Computed values

triclinic Mg3Fe3P4O16 (space group P1) was studied in HSE06, where its maximum absolute site-projected moment within Fe spheres equals 3.38 μ_B.
monoclinic CrNbSi4 (space group C2/m) was studied in r²SCAN, where its real dielectric function ε_1(633 nm) equals 21 and its imaginary part of the relative permittivity at 633 nm equals 16.
Within r2SCAN+U shifted to the HSE06 gap, Ca2CrF8 (space group P-1) is found to have a static refractive index n(0) of 1.56, an ε_inf of 2.44, an index of refraction at 589 nm of 1.59, an optical anisotropy Δn in the long-wavelength limit of 0.121, an optical anisotropy Δn (589 nm) of 0.145 and a ν_d of 26.
CaCuGe (space group Pnma) was studied in r²SCAN, where its unscreened free-carrier plasma energy ħω_p equals 2.71 eV, its lowest bare plasma energy over all polarisations equals 1.63 eV, its energy of the lowest plasmon mode equals 13.73 eV, its solar absorptance at zero transmittance equals 52 %, its visible transmittance T_vis at a film thickness of 10 nm equals 24 % and its spectral extent of optical hyperbolicity equals 0.02 eV.
cubic ZnNiCoV (space group F-43m) was studied in r²SCAN, where its formation energy equals -0.18 eV per atom.
trigonal Bi2Mg5EuSb2 (space group P-3m1) was studied in r2SCAN+rVV10, where its absolute local spin moment on Eu including SOC equals 6.87 μ_B and its total spin mag. moment incl. SO coupling equals 6.98 μB per formula unit.
Within r²SCAN, orthorhombic InPt2Mg2 (space group Immm) is found to have a wavelength at the reflectance minimum of 460 nm and a R at the reflectance dip of 40 %.
monoclinic Zn4AuCu (space group C2/m) was studied in r²SCAN (remark: metallic, and in good metals electrons carry most of the heat), where its electronic thermal conductivity κ_e at 300 K estimated using the Wiedemann-Franz law equals 120 W/m-K, its Pugh's ratio B/G equals 4.01, its v_l equals 3.97 km s⁻¹, its sound velocity v_T (shear mode) equals 1.72 km s⁻¹, its Debye-averaged speed of sound equals 1.94 km s⁻¹, its T_Debye equals 240 K and its κ_min equals 0.71 W/m-K.
rhombohedral SrS2O6 (space group R3) was studied in r2SCAN+rVV10, where its electron effective mass in the ab plane equals 0.64 mₑ and its m_e* along c equals 4.6 mₑ.
Within r²SCAN, orthorhombic ZnNa2Si2O6 (space group Fdd2) is found to have a K_0 of 62 GPa.
tetragonal AuTiHf2C (space group P4/mmm) was studied in r²SCAN, where its average imaginary part of the interband relative permittivity (800–2500 nm) equals 16.
Within r²SCAN, orthorhombic ordered Pd3Ga0.5Al0.5 (space group Cmmm) is found to have a calculated electronic band gap of 0.00 eV.
Within r²SCAN, tetragonal PdRh2Si (space group P4/mmm) is found to have a nearest-neighbour bond length d(Rh–Si) of 2.44 Å and a shortest Pd–Pd distance of 2.82 Å.
Within r²SCAN, orthorhombic IrNi3Si2 (space group Pmc2_1) is found to have an average QTAIM charge of Ni of -0.22 e, an average QTAIM charge of Ir of -0.99 e and an average QTAIM charge of Si of 0.83 e.
Within r²SCAN, orthorhombic Ga2ZnAgMg (space group Cmcm) is found to have a spectral extent of optical hyperbolicity of 0.00 eV and an average imaginary part of the interband relative permittivity (800–2500 nm) of 75.
monoclinic PdNi3TiZr2As4 (space group Pm) was studied in r²SCAN, where its DOS at the Fermi level equals 0.15 per eV per atom.
orthorhombic Ni3As2 (space group Ibam) was studied in r²SCAN, where its 3d-projected electron count per Ni site in the occupied bands equals 8.9, its band center ε_3d − E_F of occupied Ni states equals -2.12 eV, its 4s-projected electron count per As site in the occupied bands equals 1.7, its band center ε_4s − E_F of occupied As states equals -11.70 eV, its 4p-projected electron count per As site in the occupied bands equals 3.6 and its band center ε_4p − E_F of occupied As states equals -4.46 eV.
Within r²SCAN, tetragonal In3AuBa (space group I4mm) is found to have a volume of 27.9 A^3/atom.
monoclinic Al2Rb3As3 (space group P2_1/m) was studied in r2SCAN+rVV10, where its hull distance equals 0.0 meV per atom, its cohesive energy equals 3.11 eV per atom and its crystal density equals 3.83 g/cc.
Within r2SCAN shifted to the HSE06 gap, orthorhombic ErAsTe (space group Pnma) is found to have a refractive index n along [100] at λ = 589 nm of 4.81, a refractive index at 589 nm for light polarized along b of 4.93 and a n (E ∥ c, λ = 589 nm) of 3.80.
Within r²SCAN, orthorhombic Rh5V2Ti (space group Pbam) is found to have an electric field gradient (EFG) V_zz at titanium nuclei of 1.92 ×10²¹ V/m², an EFG asymmetry (Ti) of 0.27, an absolute value of eQV_zz/h at the titanium nucleus of 11.5 MHz, a highest-frequency Ti NQR line of 2.44 MHz, an electric field gradient (EFG) V_zz at vanadium nuclei of 0.65 ×10²¹ V/m² and an EFG asymmetry (V) of 0.51.
Within r²SCAN, Pd2InAl (space group P4/mmm) is found to have an unscreened free-carrier plasma energy ħω_p of 7.51 eV, a lowest bare plasma energy over all polarisations of 6.86 eV, an energy of the lowest plasmon mode of 14.54 eV, a Q_LSP (−ε′/ε″) at 633 nm of 0.25, a solar absorptance at zero transmittance of 32 % and a visible transmittance T_vis at a film thickness of 10 nm of 39 %.
CoNiRh (space group Imm2) was studied in r²SCAN, where its formation energy equals 0.02 eV per atom.
Within r²SCAN, orthorhombic VTa2Ti2B6 (space group Cmmm) is found to have a formation energy of -0.90 eV per atom.
Within r2SCAN+rVV10, monoclinic Sm2PmTl3S6 (space group C2/m) is found to have a nearest-neighbour bond length d(Sm–S) of 2.81 Å, a nearest-neighbour bond length d(Pm–S) of 2.82 Å and a nearest-neighbour bond length d(Tl–S) of 3.22 Å.
Within r²SCAN, orthorhombic CuRhNi2 (space group Pmmm) is found to have a shortest Ni–Ni distance of 2.49 Å, a nearest-neighbour bond length d(Ni–Cu) of 2.53 Å and a nearest-neighbour bond length d(Rh–Cu) of 2.54 Å.
monoclinic Sn2Pt2Sc (space group P2_1/m) was studied in r²SCAN, where its volume equals 20.7 A^3/atom.
triclinic C10H18O4 (space group P-1) was studied in r2SCAN+rVV10, where its hole effective mass along [1−10] equals 14 mₑ.
cubic Cu4Ni4Sr3 (space group I-43m) was studied in r²SCAN, where its formation energy equals 0.00 eV per atom.
Within r²SCAN, monoclinic Au2Sb (space group C2/m) is found to have a K_0 of 95 GPa.
Within r²SCAN, Ba2Zn3Sb2O2 (space group I4/mmm) is found to have a CIELAB lightness L* of 66, a CIELAB a* of 0.00, a CIELAB b* of -6 and a CIELAB chroma C* of 6.
Within r2SCAN with spin–orbit coupling, triclinic C11H10Cl2CuIN2S2 (space group P-1) is found to have a spin splitting ΔE_VB of 0.00 meV, a linear spin-splitting coefficient for holes of 0.00 eV Å, a spin splitting of the conduction band of 0.00 meV and a linear spin-splitting coefficient of the conduction band of 0.00 eV Å.